Within PET-MAD-S 1.6 (machine-learned potential), rhombohedral In2Al3P2As3 (space group R3m) is found to have a mean atomic volume of 24 Å³/atom.
Within PET-OMat-S (machine-learned potential), trigonal YScAu2Ge2 (space group P3m1) (biaxial ε_∥ = +0.8%, (0001) plane) is found to have a mean atomic volume of 20 Å³/atom.
rhombohedral SrAgCu2 (space group R-3m) was studied in DFT (PBEsol), where its mean atomic volume equals 21 Å³/atom.
Within HSE06 hybrid DFT, tetragonal TiAu4 (space group I4/m) is found to have a mean atomic volume of 17 Å³/atom.